DFT results

| Compound | System | Theory | Remark | 0 K thermochemical limit for the reaction [eV] |
|---|---|---|---|---|
| the gas-phase dissociative electron attachment e⁻ + MoCl2(OMe) → MoCl2 + OCH3⁻ | - | r2SCAN-D4//ωB97X-D3(BJ) | not checked against measurements | 2.39 |
| reaction Ni(CO)2(OH2)(g) + e⁻ → Ni(CO)2⁻(g) + H2O(g) | - | B2GP-PLYP-D3(BJ)//ωB97X-D3(BJ) | not checked against measurements; the double hybrid and the other functionals disagree; spin-contaminated | 2.09 |
| gas-phase ion-pair formation e⁻ + GaMe → Ga⁺ + CH3⁻ + e⁻ | - | B2GP-PLYP-D3(BJ)//ωB97X-D3(BJ) | not checked against measurements | 8.63 |
| dissociative electron attachment to gas-phase SnBr producing Sn⁻ and Br | - | ωB97M-V//ωB97X-D3(BJ) | not checked against measurements | 2.17 |
| loss of F⁻ from RuO3F2 on gas-phase electron attachment to leave neutral RuO3F | - | PBE0-D3(BJ)//ωB97X-D3(BJ) | not checked against measurements; the double hybrid and the other functionals disagree | -1.52 |
| the gas-phase dissociative ionization e⁻ + Zn(SiH3) → Zn + SiH3⁺ + 2 e⁻ | - | CCSD(T)//ωB97X-D3(BJ) | not checked against measurements | 8.66 |
| dissociative ionization of gaseous IrF3(NH2) to IrF3⁺ + NH2 + 2e⁻ by electron impact | - | CCSD(T)//ωB97X-D3(BJ) | not checked against measurements; includes a large, rough spin-orbit shift; a ground state's spin is unsure | 13.93 |
| gas-phase ion-pair dissociation e⁻ + ZrCl(NH2)2 → Zr(NH2)2⁺ + Cl⁻ + e⁻ | - | ωB97M-V//ωB97X-D3(BJ) | not checked against measurements | 7.87 |
| the gas-phase ion-pair formation e⁻ + SiCl2(OiPr) → SiCl(OiPr)⁺ + Cl⁻ + e⁻ | - | B2GP-PLYP-D3(BJ)//ωB97X-D3(BJ) | not checked against measurements | 7.96 |
| ion-pair dissociation of gaseous RuI into Ru⁺ and I⁻ by electron impact | - | B2GP-PLYP-D3(BJ)//ωB97X-D3(BJ) | not checked against measurements; includes a large, rough spin-orbit shift; an atom's spin-orbit lowering may be too small | 6.85 |
| gas-phase dissociative electron attachment e⁻ + StBu → (CH3)2CS + CH3⁻ | parent molecule: tert-butanethiyl radical | PBE0-D3(BJ)//ωB97X-D3(BJ) | not checked against measurements | 1.48 |
| free-electron attachment to gas-phase Se(SiH3) producing the atomic selenium anion and neutral SiH3 | - | B2GP-PLYP-D3(BJ)//ωB97X-D3(BJ) | not checked against measurements | 1.19 |
| the gas-phase dissociative ionization e⁻ + GeF4(PMe3) → GeF4⁺ + PMe3 + 2 e⁻ | - | ωB97M-V//ωB97X-D3(BJ) | not checked against measurements | 15.53 |
| gas-phase ion-pair dissociation e⁻ + BOBr → BBr⁺ + O⁻ + e⁻ | - | CCSD(T)//ωB97X-D3(BJ) | not checked against measurements | 16.51 |
| gas-phase dissociative ionization e⁻ + ZrCpMe → ZrCp⁺ + CH3 + 2 e⁻ | - | CCSD(T)//ωB97X-D3(BJ) | not checked against measurements | 8.59 |
| gas-phase dissociative ionization e⁻ + Rh(acac)(chd) → Rh(acac) + chd⁺ + 2 e⁻ | acac: acetylacetonato, chd: 1,3-cyclohexadiene | B2GP-PLYP-D3(BJ)//ωB97X-D3(BJ) | not checked against measurements; a ground state's spin is unsure | 11.69 |